DFT results

At the HSE06 (relaxed in HSE06) level, interstitial H in amorphous In-Si oxide (In:Si = 14:1) (remark: a learned potential made the glass; not checked against measurements; the RPA puts such levels lower in energy) shows a site-to-site spread (1σ) in the (+1/-1) defect level with only the hydride included in charge state -1 of 0.16 eV.